compound & space group & system & theory & remark & result & experiment \\
\hline
LiTa$_{2}$N$_{3}$ & #12 & - & r²SCAN & - & total magnetic moment per atom 0.00 Bohr magnetons per atom & - \\
(210)-oriented Tm$_{2}$InSi$_{2}$ surface & #127 & - & r²SCAN & - & γ$_{surf}$ 1.02 J/m^2 & - \\
In4Te3 & Pnnm & - & r²SCAN+rVV10 & - & calculated smallest direct gap 0.33 eV & band gap 0.48 eV (In4Se3 type, orthorhombic, direct) \\
Ca$_{4}$MgTe$_{3}$Se$_{2}$ & #71 & - & G0W0@r²SCAN (with r²SCAN's spin-orbit coupling added) & - & calculated G0W0+SOC direct band gap 3.20 eV; calculated E$_{g}$,dir − E$_{g}$ (G0W0+SOC) 0.14 eV & - \\
KGaS$_{2}$ (potassium thiogallate) & #122 & (110)-oriented surface & r²SCAN & - & γ$_{surf}$ 0.37 J/m^2 & - \\
(211)-oriented KTaP$_{2}$ surface & #122 & - & r²SCAN & perhaps lowered by a distortion & γ$_{surf}$ 0.57 J/m^2 & - \\
Rh$_{2}$PdIn$_{2}$S$_{2}$ & #12 & - & HSE & - & total magnetic moment per atom 0.00 Bohr magnetons per atom & - \\
Li4TiO4 & Cmcm & - & HSE & - & total magnetic moment per atom 0.00 Bohr magnetons per atom & - \\
(110)-oriented Y$_{4}$Sb$_{3}$O surface & #129 & - & GGA-PBEsol & - & workfunction 3.22 eV & - \\
Mg4Ti3O10 & P-1 & - & HSE & - & calculated smallest direct gap 4.63 eV; mass per unit volume 3.59 g/cm3; energy relative to the most stable decomposition products 45 meV per atom & - \\
GaSb$_{3}$S$_{6}$ & #11 & - & r²SCAN+rVV10 & - & total magnetic moment per atom 0.00 Bohr magnetons per atom & - \\
wulfenite (lead molybdate) & #88 & - & r²SCAN+rVV10 & - & bulk modulus K 80 GPa & bulk modulus 64 GPa (scheelite type, high-pressure unit-cell compression) \\